Crystal & Symmetry & System & Method & Remark & Base-10 logarithm of the number of vacancies per host atom needed to bind half of the hydrogen atoms at 100 °C & Base-10 logarithm of the number of vacancies per host atom needed to bind half of the hydrogen atoms at 400 °C & Base-10 logarithm of the number of vacancies per host atom needed to bind half of the hydrogen atoms at 800 °C \\
\hline
N$_2$TaTi & I4$_1$/amd & H bound to the N vacancy & PBEsol on rescaled r2SCAN geometries & not checked against measurements; the real crystal is probably full of vacancies, unlike this ideal one & -39.1 & -21.8 & -13.8 \\
C$_2$SiTi$_3$ & P6$_3$/mmc & H bound to the Si vacancy & r2SCAN+rVV10 on rescaled r2SCAN geometries & not checked against measurements & -16.7 & -9.3 & -5.9 \\